| Formula | Space group | Case | Theory | Result | lab value |
|---|---|---|---|---|---|
| AgScS2 | R-3m | - | HSE06 hybrid DFT | calculated direct band gap 2.99 eV; calculated density 4.60 g/cc | - |
| KOs2O6 | Fm-3m, #225 | - | anisotropic Eliashberg theory in r2SCAN | r2SCAN superconducting critical temperature from the anisotropic Eliashberg equations 0.0 K | KOs2O6 (phase not stated): superconducting temperature 9.6 K (zero resistance) |
| RaRh2Ge2 | I4/mmm | - | DFT (PBEsol) | phonon-limited resistivity along the most conductive direction at 300 K 12.19 micro-ohm cm; ρ_max/ρ_min over crystal directions 2.57; phonon contribution to the electrical resistivity at 77 K (Ziman formula) 3.69 micro-ohm cm; phonon-limited temperature coefficient of resistivity α (300 K) 0.36 % per K; Drude relaxation time at 300 K 24.6 fs; ħω_p (PBEsol) 3.11 eV | - |
| Mg2SnSe4 | Pnma, #62 | - | r2SCAN meta-GGA | net magnetic moment μ 0.00 μB/atom | - |
| BeSi2As2 | I41/amd, #141 | - | PBEsol, Reuss's bound at 300 K | bulk modulus in the Reuss approximation at 300 K calculated with the PBEsol functional 83 GPa | - |
| PdIn4 | Im-3m, #229 | - | r2SCAN meta-GGA | width of the energy window where the principal components of Re ε differ in sign 0.00 eV; metric chroma (C*) 4; color coordinate L* 93; a* (CIE 1976 L*a*b*) 0.00; yellowness (b*) 4; lowest plasma energy E_p over electric-field directions 7.95 eV | - |
| Rh3InPb2 | P6/mmm, #191 | - | r2SCAN+rVV10 | ΔE_f -0.21 eV per atom | - |
| CsIn3 | I-4m2, #119 | - | r2SCAN meta-GGA | ΔE_f -0.28 eV per atom | - |
| nordenskiöldine (CaSn(BO3)2) | - | gap: HSE06, wavelength: 589, thickness: 500 | an independent-particle absorption spectrum (r2SCAN, shifted to HSE06's gap) | Abbe number 61.3 | - |
| titanium monoantimonide | P6/mmm, #191 | - | r2SCAN meta-GGA | electrical resistivity of a square nanowire 8 nm wide at 300 K (r2SCAN) 51.3 micro-ohm cm | - |
| potassium disilicate | Aea2, #41 | gap: G0W0 | the Bethe-Salpeter equation (on r2SCAN's bands, from G0W0's gap) | calculated first bright exciton energy (based on the G0W0 gap) 6.55 eV | - |
| ScAuAl | Pnma | - | r2SCAN meta-GGA | calculated density 8.06 g/cc; formation energy with respect to competing phases -88 meV/atom; cohesive energy E_c 4.50 eV per atom; DOS at the Fermi level 0.52 per eV per atom | - |